First-principles data

With LDA, we obtain for the (212) surface of FeIn3 in P42/mnm (no spin) (remark: may be polar) a surface energy γ of 1.18 J/m2.
With r2SCAN, we obtain for tetragonal Ra3Tm2O6 in I4/mmm, No. 139 an E_f of -3.22 eV per atom.
With r2SCAN, we obtain for a neutral Mo vacancy in CaMo5O8 in P21/c (Mo-rich) a defect formation energy of 2.74 eV.
With r2SCAN, we obtain for FePt2 in I4/mmm a modulus of elasticity in shear of 85 GPa and a Young's modulus (Y) of 228 GPa.
Calculations on MnIn8Ga7Al16O48 in C2 with r2SCAN yield a modulus of elasticity in shear of 64 GPa and a Young's modulus (Y) of 164 GPa.
With r2SCAN, we obtain for orthorhombic V3MoRu2 in Cmmm, No. 65 a density of 9.16 g cm⁻³, an energy relative to the most stable decomposition products of 6 meV per atom, a cohesive energy of 5.68 eV per atom and a density of states at the Fermi level of 0.78 per eV per atom.
With r2SCAN, we obtain for the (010) surface of HoZr2Pb in Cmcm a H adsorption energy (r2SCAN) of 0.00 eV.
With r2SCAN, we obtain for a (101)-oriented tetragonal Be15CdSn16P32 surface in P-4, No. 81 a surface energy γ of 1.00 J/m2.
With r2SCAN, we obtain for orthorhombic MgRuO4 in Cmcm, No. 63 an E_f of -1.53 eV per atom.
Calculations on Ti2TcSi6 in C222 with r2SCAN yield a modulus of elasticity in shear of 144 GPa and a Young's modulus (Y) of 339 GPa.
With HSE06, we obtain for trigonal BaAlIO6 in P312, No. 149 a volume per atom of 14.3 Å³/atom.
With r2SCAN, we obtain for rhombohedral Li4CaP2 in R-3m, No. 166 a volume per atom of 16.6 Å³/atom.
With r2SCAN, we obtain for Mo2OsB2 in P4/mbm a net magnetization of 0.00 μB per atom.
Calculations on CeNiB4 in I4/mmm with r2SCAN+rVV10 yield a volume per atom of 10.2 Å³/atom.
With r2SCAN+rVV10, we obtain for monoclinic La6P5 in C2/m, No. 12 (remark: the magnetic order is undecided) a maximum on-site magnetic moment of 0.03 Bohr magnetons, a saturation magnetization of 0.04 T and a spin polarization ratio at the Fermi energy (absolute value) of 8 %.
With r2SCAN, we obtain for Cs2UO4 in I4/mmm a net magnetization of 0.00 μB per atom.
Calculations on tetragonal Ga2SnTe4 in I-4, No. 82 with HSE06 with spin-orbit coupling where it matters, averaged at 300 K, over all directions yield an average hole effective mass (HSE06) of 0.45 m0.
With r2SCAN, we obtain for a (100)-oriented orthorhombic Cs2Pd2Hg surface in Immm, No. 71 (slab: large) an O adsorption energy (r2SCAN) of 0.33 eV.
Calculations on tetragonal Zr4CoBi2 in I4/mcm, No. 140 with r2SCAN+rVV10 yield a volume per atom of 22.8 Å³/atom.
With PBEsol, we obtain for ScHf5N6 in C2/m a volume per atom of 11.3 Å³/atom.
With r2SCAN, we obtain for UPtGe in Pnma a maximum on-site magnetic moment of 2.30 Bohr magnetons, a saturation magnetization of 0.00 T, a spin polarization ratio at the Fermi energy (absolute value) of 0.00 % and a ferromagnetic stabilization energy relative to the lowest competing magnetic order of -50 meV per magnetic atom.
Calculations on Fe3Co4Ge in P4/nmm with r2SCAN yield a volume per atom of 11.5 Å³/atom.
With r2SCAN+rVV10, we obtain for the (21-31) surface of Cs3K in P63/mmc a surface energy γ of 0.11 J/m2.
With r2SCAN, we obtain for hexagonal ScCd2 in P6/mmm, No. 191 a maximum on-site magnetic moment of 0.31 Bohr magnetons, a saturation magnetization of 0.08 T, a spin polarization ratio at the Fermi energy (absolute value) of 35 % and a ferromagnetic stabilization energy relative to the lowest competing magnetic order of 6 meV per magnetic atom.
With r2SCAN, we obtain for hexagonal LaPdPt3B in P6/mmm, No. 191 a volume per atom of 16.7 Å³/atom.
With HSE06, we obtain for SrInAlTe4 in I222 a calculated min. direct gap of 2.00 eV and a calculated band gap in the presence of spin-orbit coupling of 1.59 eV.
With r2SCAN+rVV10, we obtain for tetragonal CuCd2GaSe4 in I-42m, No. 121 a density of 5.64 g cm⁻³, an energy relative to the most stable decomposition products of 21 meV per atom and a cohesive energy of 3.19 eV per atom.
With r2SCAN+rVV10, we obtain for triclinic Y12Si5S28 in P1, No. 1 a net magnetization of 0.00 μB per atom.
Calculations on monoclinic Ti5O in C2/c, No. 15 with r2SCAN yield a volume per atom of 14.9 Å³/atom.
Calculations on tetragonal ThNi2Si2 in I4/mmm, No. 139 with PBEsol yield a net magnetization of 0.00 μB per atom.
With r2SCAN, we obtain for Ba3Hf2Se7 in I4/mmm a bulk modulus B of 56 GPa.
With r2SCAN, we obtain for orthorhombic Rh3AuZn4 in Pmmm, No. 47 a calculated band gap of 0.00 eV.